Calculated properties

* Mo vacancy on Al/Mo-terminated A15 Mo3Al(100), ideal cut, lowest-energy termination: r²SCAN + transition-state theory with r²SCAN vibrations (remark: this method missed its lab check on pure metals' adatoms; a lower path may exist; may include the magnetism of the slab's underside; uses lower magnetic states in which it wasn't relaxed; this ideal face wouldn't be stable in equilibrium) log10 of the defect's own diffusion coefficient in cm²/s at 300 °C (along the slower of two perpendicular surface axes) -26.7, log10 of the surface mass-transport diffusivity δD in cm³/s at 100 °C (along the slower of two perpendicular surface axes, stoichiometric crystal) -62.4, log10 of the surface mass-transport diffusivity δD in cm³/s at 300 °C (along the slower of two perpendicular surface axes, stoichiometric crystal) -43.7, log10 of the surface mass-transport diffusivity δD in cm³/s at 400 °C (along the slower of two perpendicular surface axes, stoichiometric crystal) -38.5
* Ca-doped polar orthorhombic Hf0.5Zr0.5O2 (Pca2₁) with Ca on 6.25% of cation sites and charge-compensating vacancies on 3.12% of O sites, stress-free, one quasi-random Hf15Zr15Ca2O62 cell, single domain, axis 1 the long one and 3 along the polarization as counted from fluorite: HSE06 (remark: not checked against measurements) elastic constant C11 337 GPa, elastic constant C22 379 GPa, elastic constant C33 385 GPa, elastic constant C23 127 GPa, elastic constant C13 105 GPa, elastic constant C12 133 GPa
* amorphous Si28B6P4O75 (BPSG, 3 B : 2 P : 14 Si), reaction B-O + HF → B-F + H-O of one molecule with one B-O bond, at one 1.37 Å bond picked for a low transition state, with the attacked B bonded to 3 O, and the leaving O to 1 B and 1 Si at an angle of 127° to the bond: r²SCAN+rVV10 (remark: barely checked against measurements; the glass is a bond-switching model; probably about 0.2 eV too low, to judge by coupled cluster on molecules) transition-state energy (relative to the free gas and the empty glass) 0.52 eV, activation barrier (from the molecule's lowest state beside the bond) 0.99 eV
* aqueous Ge(GeH3)2F–H + H2O reaction (Ge–H cleavage, germanium cluster model), 3 further explicit waters, in pure water, associative path: r²SCAN-D4/SMD//B3LYP-D4 (remark: this method missed its lab check; ωB97M-V's barriers for Ge and SiGe are far above those from measured etch rates) Gibbs energy barrier at 25 °C (largest rise from the reactants or any minimum reached first) 112.7 kJ/mol, log10 of the Eyring rate per bond in s⁻¹ (25 °C, in pure water) -7.0
* single Mo adatom on Co(0001) with Sb in a quarter of its top layer: transition-state theory on r²SCAN+rVV10 with RPBE's prefactor (remark: not checked against measurements; the adatom is metastable, as it's lower once it enters or rearranges the surface; the added element's arrangement is assumed) rate per path of hopping in the easiest direction (25 °C) 120 s⁻¹, rate per path of hopping in the easiest direction (100 °C) 14000 s⁻¹, rate per path of hopping in the easiest direction (250 °C) 3e+06 s⁻¹, rate per path of hopping in the easiest direction (400 °C) 5.8e+07 s⁻¹
* 4H-SiC, zinc substituting for silicon, 4H polytype, charge -1, spin 1/2, on the hexagonal site of Si, about Cs symmetry, nucleus: Si with 4 C at 1.85 to 1.89 Å, 1.85 Å from the atom with the most spin: PBEsol on HSE06 geometries (remark: a mean over unlike nuclei or directions) net spin on the atom (in its Voronoi cell) 0.006 electrons
* Si (Fd-3m), ordered alloy with In on 1 of 16 Si sites, neutral Si15In cell of symmetry F-43m, in shear on (111) along [11-2], other stresses relaxed: PBEsol true shear stress (at 1.4% shear strain) 0.45 GPa, true shear stress (at 3.5% shear strain) 1.12 GPa, true shear stress (at 7% shear strain) 2.30 GPa, true shear stress (at 10.5% shear strain) 3.32 GPa, true shear stress (at 14% shear strain) 4.10 GPa, true shear stress (at 17.5% shear strain) 4.60 GPa
* amorphous multicomponent oxide with In, Ga and Zn cations in a mole ratio of 1:3:6, Zn atom (neighbours O at 1.88, 1.90, 1.96 and 2.11 Å; nearest metal Zn at 2.89 Å; 4.42 Å from the defect) at interstitial H (charge 0; as H on metal; nearest metals Zn at 1.7 Å, Zn at 1.7 Å, Zn at 2.8 Å, Zn at 3.0 Å and Zn at 3.1 Å): LAK on r²SCAN geometries (remark: a learned potential made the glass; the structure isn't a minimum in HSE06; this form is never the stable one in HSE06) net s spin on the atom (in its PAW sphere) -0.006 electrons, net p spin on the atom (in its PAW sphere) 0.006 electrons, net d spin on the atom (in its PAW sphere) 0.046 electrons
* polar orthorhombic (Pca21) ZrO2 with uncompensated vacancies on 3.12% of the O sites, (111) film at +2% biaxial strain, Zr32O62 cell, single domain, axis 1 the long one and 3 along the polarization as counted from fluorite: r²SCAN+rVV10 (remark: not checked against measurements) piezoelectric constant d33,f of a clamped film (along its normal) -0.93 pm/V
* gas-phase dissociation InH3(PMe3) → InH2(PMe3) + H: B2GP-PLYP-D3(BJ)//ωB97X-D3(BJ) (remark: not checked against measurements) bond dissociation energy at 0 K 3.05 eV
* Zr3Cu4Si6 (I4/mmm), r2SCAN structure: PBEsol product ρλ of resistivity and mean free path (constant mean free path, along a) 18.9 ×10⁻¹⁶ Ω m², product ρλ of resistivity and mean free path (constant mean free path, along c) 52.3 ×10⁻¹⁶ Ω m², product ρλ of resistivity and mean free path (constant mean free path, from the conductivity's mean over directions) 24.1 ×10⁻¹⁶ Ω m²
* electron-impact fragmentation of BiCl2 gas into the cation BiCl⁺ and the atomic anion Cl⁻: CCSD(T)//ωB97X-D3(BJ) (remark: not checked against measurements) thermochemical threshold energy at 0 K 7.30 eV